DFT results

Formula & System & Functional & Remark & Result \\
\hline
amorphous In-Ga-Zn oxide (In:Ga:Zn = 1:4:1) & Ga atom (bonded to 4 O; 3.24 Å from the defect) at interstitial H (charge -1; as H on metal; nearest metals Ga at 1.6 Å, Zn at 1.8 Å, Ga at 2.8 Å, Ga at 2.9 Å and In at 3.1 Å) & HSE06 on r2SCAN geometries & such values missed their lab check; a learned potential made the glass; usually not the lowest form at this charge; includes a lasting rearrangement of the glass; the sign means little, as η is near 1 & ⁷¹Ga quadrupole coupling C_Q (eQV_zz/h) 13.3 MHz \\
amorphous gallium zinc oxide with an atomic Ga:Zn ratio of 5:1 & Ga atom (bonded to 4 O; 3.95 Å from the defect) at interstitial H (charge -1; as a hydroxyl; nearest metals Ga at 2.2 Å, Zn at 2.5 Å, Ga at 2.5 Å, Ga at 2.7 Å and Ga at 3.1 Å) & r2SCAN meta-GGA & such values missed their lab check; a learned potential made the glass; metals trap two of the electrons; includes a lasting rearrangement of the glass & ⁷¹Ga quadrupole coupling C_Q (eQV_zz/h) -20.7 MHz; asymmetry parameter η of the electric field gradient tensor 0.83 \\
amorphous indium gallium oxide with an atomic In:Ga ratio of 2:1 & Ga atom (bonded to 4 O at 1.84 to 1.87 Å), quenched sample no. 3, free of defects & r2SCAN meta-GGA & such values missed their lab check; a learned potential made the glass & ⁷¹Ga quadrupole coupling C_Q (eQV_zz/h) 17.8 MHz; asymmetry parameter η of the electric field gradient tensor 0.46 \\
amorphous Ga2O3 & Ga atom (bonded to 5 O at 1.88 to 2.02 Å), defect-free, quenched sample 6 & r2SCAN meta-GGA & such values missed their lab check; a learned potential made the glass; the sign means little, as η is near 1 & ⁷¹Ga quadrupole coupling C_Q (eQV_zz/h) -12.0 MHz; asymmetry parameter η of the electric field gradient tensor 0.96 \\
amorphous gallium zinc oxide with an atomic Ga:Zn ratio of 2:1 & Ga atom (bonded to 4 O; 3.85 Å from the defect) at interstitial H (charge +1; as a hydroxyl; nearest metals Zn at 2.3 Å, Ga at 2.4 Å, Zn at 2.8 Å, Ga at 3.0 Å and Ga at 3.1 Å) & r2SCAN meta-GGA & such values missed their lab check; a learned potential made the glass & ⁷¹Ga quadrupole coupling C_Q (eQV_zz/h) -10.1 MHz; asymmetry parameter η of the electric field gradient tensor 0.41 \\
amorphous indium gallium oxide with an atomic In:Ga ratio of 1:5 & Ga atom (bonded to 5 O; 2.97 Å from the defect) at interstitial H (charge +1; as a hydroxyl; nearest metals Ga at 2.3 Å, Ga at 2.5 Å, Ga at 2.6 Å, Ga at 3.0 Å and Ga at 3.2 Å) & LAK on r2SCAN geometries & such values missed their lab check; a learned potential made the glass & ⁷¹Ga quadrupole coupling C_Q (eQV_zz/h) -5.7 MHz \\
amorphous indium gallium zinc oxide with an atomic ratio of In:Ga:Zn = 2:1:2 & Ga atom (bonded to 4 O at 1.80 to 1.89 Å) (the highest in coupling of 3 such), quenched sample no. 6, free of defects & r2SCAN meta-GGA & such values missed their lab check; a learned potential made the glass & ⁷¹Ga quadrupole coupling C_Q (eQV_zz/h) 17.9 MHz; asymmetry parameter η of the electric field gradient tensor 0.65 \\
amorphous indium gallium oxide with an atomic In:Ga ratio of 1:2 & Ga atom (bonded to 4 O; to 5 O without the defect; 3.93 Å from the defect) at an O vacancy holding one H (charge -1; as H on metal; the missing O was bonded to 3 Ga; nearest metals Ga at 2.0 Å, Ga at 2.0 Å, Ga at 2.6 Å, In at 3.2 Å and Ga at 3.3 Å) & LAK on r2SCAN geometries & such values missed their lab check; a learned potential made the glass; metals trap two of the electrons, and in HSE06 such forms are almost never as stable as charge +1 & ⁷¹Ga quadrupole coupling C_Q (eQV_zz/h) -18.8 MHz \\